Computed values

corundum (aluminum(III) oxide), N–C complex (N_O–C_O), minimum-energy configuration at every charge state
functional: r²SCAN
remark: not checked against measurements
(0/-) defect level above the top of the valence band: 3.46 eV
pressure derivative of the (0/-1) level position above the valence-band maximum: 6 meV/GPa
pressure dependence of the (0/-1) level depth below EC, d(EC − ET)/dP: 44 meV/GPa

cubic boron monoarsenide, vacancy–As complex (V_B–As_B), minimum-energy configuration at every charge state
functional: r²SCAN
remark: the spin is unsure; not checked against measurements
(+/0) defect level above the top of the valence band: 0.05 eV
pressure derivative of the (+1/0) level position above the valence-band maximum: -8 meV/GPa
pressure dependence of the (+1/0) level depth below EC, d(EC − ET)/dP: 1 meV/GPa

MgO [Fm-3m], Zr on Mg's site, net spin 0 μB at charge +2 and 1 μB at charge +1
functional: r²SCAN
remark: this method missed its lab check
(2+/+) defect level above the top of the valence band: 4.17 eV
(2+/+) defect level below the bottom of the conduction band: 1.52 eV

zinc blende gallium monophosphide [#216], Ga-site K
functional: HSE06
remark: not converged with the cell's size
(0/-) defect level above the top of the valence band: 0.89 eV
(0/-) defect level below the bottom of the conduction band: 1.37 eV

MgSe2Zn [#115], Mg-site Sc, chemically ordered alloy
functional: r2SCAN+rVV10 with HSE06 band edges + a polaron self-interaction correction
remark: less sure for a partly filled d or f shell; the host's gap may be too narrow; this method missed its lab check
(+/0) defect level above the top of the valence band: 2.47 eV
(+/0) defect level below the bottom of the conduction band: 0.47 eV

diamond cubic Si [Fd-3m], Al on Si's site next to interstitial Cr, net spin 4 μB at charge +1 and 5 μB at charge 0
functional: DD-r2SCAN
(+/0) defect level above the top of the valence band: 0.27 eV
(+/0) defect level below the bottom of the conduction band: 0.88 eV

MgSe4Zn3 [#215], Se-site Sb, chemically ordered alloy
functional: HSE06
remark: a charge may not be stable; the host's gap may be too narrow; not checked against measurements
(4+/3+) defect level above the top of the valence band: 0.08 eV
(4+/3+) defect level below the bottom of the conduction band: 2.56 eV

w-aluminium nitride, S–C complex (S_N–C_N), minimum-energy configuration at every charge state
functional: HSE06
remark: its two charges lie on unlike sites or axes; not checked against measurements
(+/0) defect level above the top of the valence band: 1.34 eV
pressure derivative of the (+1/0) level position above the valence-band maximum: 3 meV/GPa
pressure dependence of the (+1/0) level depth below EC, d(EC − ET)/dP: 41 meV/GPa

single Re atom adsorbed on a suspended 2H-MoS2 monolayer
functional: r2SCAN+rVV10
remark: the same atoms are lower as another defect; such values missed their lab check
(0/-) defect level above the top of the valence band: 1.53 eV
(0/-) defect level below the bottom of the conduction band: 0.24 eV
(0/-1) charge transition level relative to the vacuum level: -4.63 eV

interstitially incorporated Nb in amorphous Si3N4, ground-state site in each structural model, averaged over models
functional: PBEsol on r2SCAN geometries
remark: not checked against measurements; a learned potential made the glass; the guest binds to a flaw of the glass in some cells; this method may prefer other sites; inside a band
(4+/3+) defect level above the top of the valence band: -0.25 eV

In3AlAs4 [P-43m], Au on Al's site, an ordered alloy
functional: r2SCAN+rVV10 with HSE06 band edges
remark: spin-orbit coupling matters here, and is left out; less sure for a partly filled d or f shell; a lower state may be missing
(0/-) defect level above the top of the valence band: 0.52 eV
(0/-) defect level below the bottom of the conduction band: 0.52 eV

diamond-cubic germanium, P–Bi complex (P_Ge–Bi_Ge), total spin moment of 1 μB in the +1 charge state and 0 μB in the 0 charge state
functional: HISS
remark: one charge is never the lowest (negative U); it has rearranged away from the named sites; this method missed its lab check
(+/0) defect level above the top of the valence band: 0.41 eV
(+/0) defect level below the bottom of the conduction band: 0.65 eV

wurtzite gallium mononitride, Ca–B complex (Ca_Ga–B_Ga), total spin moment of 2 μB in the +1 charge state and 1 μB in the 0 charge state
functional: DD-r2SCAN
remark: the same atoms are lower as another defect
(+/0) defect level above the top of the valence band: 0.33 eV
(+/0) defect level below the bottom of the conduction band: 3.36 eV

Zn4SeS3 [P-43m], interstitial Pt, an ordered alloy
functional: HSE06
remark: a lower state may be missing; spin-orbit coupling matters here, and is left out; less sure for a partly filled d or f shell; a charge may not be stable; the host's gap may be too narrow; this method missed its lab check
(2+/+) defect level above the top of the valence band: 0.70 eV
(2+/+) defect level below the bottom of the conduction band: 2.33 eV
(+/0) defect level above the top of the valence band: 0.71 eV
(+/0) defect level below the bottom of the conduction band: 2.32 eV

indium gallium zinc oxide [#10], vacancy–Al complex (V_Zn–Al_Zn), cation-ordered structure, total magnetic moment 1 μB for q = +2 and 0 μB for q = +1
functional: r²SCAN
remark: one charge is never the lowest (negative U); this method missed its lab check
(2+/+) defect level above the top of the valence band: 0.07 eV
(2+/+) defect level below the bottom of the conduction band: 1.72 eV

NO substituting for Se in freestanding monolayer 2H-MoSe2
functional: HSE06
remark: the same atoms are lower as another defect; a charge is only barely stable; such values missed their lab check
(+/0) defect level above the top of the valence band: 0.14 eV
(+/0) defect level below the bottom of the conduction band: 1.84 eV
(+1/0) charge transition level relative to the vacuum level: -5.58 eV

zinc blende gallium monoarsenide, H–Mg complex (H_i–Mg_Ga), minimum-energy configuration at every charge state
functional: DD-r2SCAN
remark: the pair may not be bound
(0/2-) defect level above the top of the valence band: 1.26 eV
pressure derivative of the (0/-2) level position above the valence-band maximum: -18 meV/GPa
pressure dependence of the (0/-2) level depth below EC, d(EC − ET)/dP: 131 meV/GPa

monoclinic HfO2 [P21/c], Ba on Hf's site next to Ta on Hf's site, net spin 1 μB at charge -2 and 2 μB at charge -3
functional: HSE06
remark: the spin is unsure; the pair isn't bound at some charges
(2-/3-) defect level above the top of the valence band: 5.65 eV
(2-/3-) defect level below the bottom of the conduction band: 0.07 eV

α-quartz SiO2 [P3221], S on O's site next to Sn on Si's site, net spin 0 μB at charge 0 and 1 μB at charge -1
functional: HSE06
(0/-) defect level above the top of the valence band: 6.13 eV
(0/-) defect level below the bottom of the conduction band: 1.69 eV

Nb on Sn's site in free-standing monolayer 1T-SnS2
functional: r2SCAN+rVV10
remark: such values missed their lab check
(+/0) defect level above the top of the valence band: 0.92 eV
(+/0) defect level below the bottom of the conduction band: 1.03 eV
(+1/0) charge transition level relative to the vacuum level: -6.19 eV
(0/-) defect level above the top of the valence band: 1.67 eV
(0/-) defect level below the bottom of the conduction band: 0.29 eV
(0/-1) charge transition level relative to the vacuum level: -5.45 eV

cubic Sc2O3 [Ia-3], Mg on Sc's site next to Mg on Sc's site, in its lowest form at each charge
functional: r²SCAN
remark: the pair may not be bound; not checked against measurements
(0/2-) defect level above the top of the valence band: 0.53 eV
pressure derivative of the (0/-2) level position above the valence-band maximum: 4 meV/GPa
pressure dependence of the (0/-2) level depth below EC, d(EC − ET)/dP: 4 meV/GPa

Bi3SbTe6 [R-3m], Sn on Te's site, an ordered alloy, on the 6c site with 3 Bi neighbours at a mean 3.07 Å
functional: r2SCAN+rVV10 with HSE06 band edges
remark: a charge may not be stable; spin-orbit coupling matters here, and is left out; this method missed its lab check
(4+/0) defect level above the top of the valence band: 0.20 eV
(4+/0) defect level below the bottom of the conduction band: 0.50 eV

HfSiO4 [I41/amd], interstitial Mn
functional: r2SCAN with HSE06 band edges
remark: a lower state may be missing; less sure for a partly filled d or f shell; a charge may not be stable; the host's gap may be too narrow
(+/0) defect level above the top of the valence band: 5.57 eV
(+/0) defect level below the bottom of the conduction band: 1.68 eV
(0/-) defect level above the top of the valence band: 5.75 eV
(0/-) defect level below the bottom of the conduction band: 1.49 eV
(-/2-) defect level above the top of the valence band: 5.95 eV
(-/2-) defect level below the bottom of the conduction band: 1.29 eV

beta-trisilicon tetranitride, Mg–Hf complex (Mg_Si–Hf_Si), total spin moment of 1 μB in the -1 charge state and 0 μB in the -2 charge state
functional: HSE06
(-/2-) defect level above the top of the valence band: 1.54 eV
(-/2-) defect level below the bottom of the conduction band: 4.23 eV

alpha-quartz GeO2 [P3121], Mg on Ge's site, net spin 1 μB at charge +1 and 0 μB at charge 0
functional: HSE06
remark: it has rearranged away from the named sites; the same atoms are lower as another defect
(+/0) defect level above the top of the valence band: 1.61 eV
(+/0) defect level below the bottom of the conduction band: 3.97 eV

zinc-blende InP [F-43m], Rh on In's site, net spin 2 μB at charge 0 and 3 μB at charge -1
functional: DD-r2SCAN
remark: the spin is unsure
(0/-) defect level above the top of the valence band: 0.83 eV
(0/-) defect level below the bottom of the conduction band: 0.65 eV
lab value: InP (F-43m): defect level above the valence band = 0.73 eV (for Rh, single acceptor, substitutional on cation site, hole trap, approximate, deep level transient spectroscopy)

lead zirconate titanate 50/50 [#160], Zr-site Mn
functional: DD-RSH-CAM
remark: less sure for a partly filled d or f shell; this method missed its lab check
(3+/0) defect level above the top of the valence band: 0.50 eV
(3+/0) defect level below the bottom of the conduction band: 3.91 eV
(0/-) defect level above the top of the valence band: 0.95 eV
(0/-) defect level below the bottom of the conduction band: 3.47 eV
(-/2-) defect level above the top of the valence band: 1.60 eV
(-/2-) defect level below the bottom of the conduction band: 2.82 eV

rhombohedral Bi2Se3 [R-3m], Ca on Bi's site
functional: r2SCAN+rVV10 with HSE06 band edges + a hydrogenic model with r2SCAN's band mass
remark: spin-orbit coupling matters here, and is left out; this method missed its lab check
(0/-) defect level above the top of the valence band: 0.00 eV
(0/-) defect level below the bottom of the conduction band: 0.81 eV

AlInP2 [#115], In-site Rh
functional: HSE06
remark: less sure for a partly filled d or f shell; a charge may not be stable
(2+/+) defect level above the top of the valence band: 0.01 eV
(2+/+) defect level below the bottom of the conduction band: 2.26 eV

sinoite (disilicon dinitride oxide), N-site C, total spin moment of 1 μB in the 0 charge state and 0 μB in the -1 charge state
functional: HISS
remark: this method missed its lab check
(0/-) defect level above the top of the valence band: 3.27 eV
(0/-) defect level below the bottom of the conduction band: 4.16 eV

4H-SiC [P63mc], vacancy of C next to interstitial H, on the quasi-cubic site of C, net spin 1 μB at charge 0 and 0 μB at charge -1
functional: HSE06
(0/-) defect level above the top of the valence band: 2.60 eV
(0/-) defect level below the bottom of the conduction band: 0.54 eV

MgSe8Zn7 [#216], B at an interstitial site, chemically ordered alloy
functional: r2SCAN with HSE06 band edges
remark: a lower state may be missing; the guest may have taken a host atom's site; the host's gap may be too narrow
(3+/+) defect level above the top of the valence band: 1.00 eV
(3+/+) defect level below the bottom of the conduction band: 1.50 eV